BLYP predicts that a (100) slab of Cu$_5$NiPt$_4$ (roughly 13 angstroms thick, using the ordered phase's crystallographic axes) has a work function of 4.44 eV.
HSE06 gives the (010) surface of CrNbTe$_5$ (P2$_1$/m, monoclinic) (t$_{film}$ = 7.6 Å) a work function of 5.19 eV.